{"compound": "yttrium orthotantalate (YTaO₄)", "space_group": "Pmn2₁", "method": "hybrid DFT (HSE06)", "theoretical band gap [eV]": 4.8, "observed": "YTaO4 (phase not stated): optical gap 5.0 eV (luminescence excitation spectrum)"}
{"compound": "AgSeO₃", "space_group": "P1̄", "method": "vdW-DF3-opt2", "volume [Å³ per atom]": 16}
{"compound": "Pt₅Cu₆Zn", "space_group": "Immm", "system": "(001) face, 5.7 Å film", "method": "hybrid DFT (HSE06)", "remark": "doubtful: it includes the strain energy of another functional's geometry", "surface energy [J/m²]": 1.7}
{"compound": "Ta₅Pd", "space_group": "P4/mmm", "system": "(110) face, 4.6 Å film", "method": "PET-OMAD-S (machine-learned potential)", "surface energy [J/m²]": 2.4}
{"compound": "BaAg₃In₄", "space_group": "P4/mmm", "system": "neutral missing Ag atom (v_Ag) (5-fold site), 32-atom cell, from the pure elements", "method": "DFT (PBEsol)", "formation energy [eV]": 0.7}
{"compound": "reidite (ZrSiO4)", "space_group": "I41/a", "system": "In substituting for Si, 1 in 10", "method": "DFT (LDA)", "net spin moment of the cell [μB]": 0.971, "largest spin moment on one atom [μB]": 0.063}
{"compound": "WO3", "space_group": "P6322", "method": "hybrid DFT (HSE06)", "theoretical band gap [eV]": 2.4, "observed": "WO3 (phase not stated): band gap 2.7 eV (indirect, approximate)"}
{"compound": "Cu3Nb2O8", "space_group": "P-1", "system": "Sc substituting for Cu (site 2 of 2), 16.7% Sc", "method": "DFT (r2SCAN)", "remark": "not the ground state", "lattice constant a [Å]": 5.213}
{"compound": "NiPS", "space_group": "Pca21", "system": "(110) surface, 7.7 Å film", "method": "r2SCAN+rVV10", "density of states within about 0.2 eV of the Fermi level [states/eV per atom]": 0.420}
{"compound": "Hf₂ZrIn₃", "space_group": "Cmmm", "system": "(010) face, 19.7 Å film", "method": "DFT (PBEsol)", "surface energy [J/m²]": 1.5}
{"compound": "C15 TaV₂", "space_group": "Fd3̄m", "system": "Mn substituting for vanadium (Mn_V), 1 in 16", "method": "DFT (r2SCAN)", "lattice constant a [Å]": 7.081, "mean distance from the doped site to its 6 nearest neighbours [Å]": 2.444, "change in volume per atom [%]": -0.900}
{"compound": "Rb₂AgTaS₄", "space_group": "Fddd", "system": "(010) face, 6.8 Å film", "method": "DFT (LDA)", "electron affinity [eV]": 2.3}
{"compound": "Chevrel-phase Mo₆BiSe₈", "system": "Ti substituting for Mo (Ti_Mo), 1 in 12", "method": "PET-MAD-S 1.6 (machine-learned potential)", "remark": "doubtful: the cells may differ in a second way, such as a distortion that only some of them made, so their differences needn't come from the stated change", "substitution energy [eV]": -1.2}
{"compound": "TiV₂Ru", "space_group": "F4̄3m", "system": "(110) face, 10.6 Å film", "method": "PET-OMAD-S (machine-learned potential)", "surface energy [J/m²]": 2.6}
{"compound": "Ti₆CSb", "space_group": "R3̄", "system": "Sn substituting for Sb (Sn_Sb), 1 in 4", "method": "MS-B86bl", "remark": "doubtful: it includes the strain energy of another functional's geometry", "substitution energy [eV]": 0.3}
{"compound": "HfMn4Al", "space_group": "F-43m", "system": "Fe substituting for Mn, 1 in 16", "method": "DFT (r2SCAN)", "remark": "doubtful: two programs disagree under PBEsol", "net spin moment of the cell [μB]": 8.391}